Computed values

- bixbyite In2O3 (Ia-3), vacancy of O, charge +1, spin 1/2, about C1 symmetry, nucleus: In with 6 O at 2.12 to 2.23 Å, 6.75 Å from the atom with the most spin: r2SCAN on HSE06 geometries (remark: probably depends on the cell's size) ¹¹⁵In nuclear quadrupole coupling constant -105 MHz, ∫(ρ↑ − ρ↓) dV over the atom's Voronoi cell 0.007 electrons
- InGaZnO4 (indium gallium zinc oxide) (P2/m), Vac_{O}-N_{O}, Ga and Zn ordered in rows, charge 0, spin 1/2, on the O site with 2 Ga and 2 Zn at a mean 1.99 Å and the O site with 2 Ga and 2 Zn at a mean 2.03 Å, about C1 symmetry, nucleus: In with 6 O at 2.16 to 2.24 Å, 4.85 Å from the atom with the most spin: DD-PBE0 on HSE06 geometries (remark: this charge is never the stable one) ¹¹⁵In nuclear quadrupole coupling constant 187 MHz, ∫(ρ↑ − ρ↓) dV over the atom's Voronoi cell 0.002 electrons